The band of the symmetric Si-C stretch of CH3 bonded to Si (mixed with the symmetric Si-O stretch of O bonded to two Si; one mode per cell) at the reacting site before the step O-SiMe3* + SiH(NMe2)3 → O-SiH(NMe2)2* + SiMe3(NMe2) (earlier: SiMe3(NMe2) binds at O-H and loses NMe2 as HNMe2) on α-cristobalite SiO2(101) surface with 4.9 single silanol groups per nm² (slab model with a cell area of 1.6 nm²) was studied in rev-vdW-DF2, where its avg. bond length (stretching bonds) equals 1.871 Å.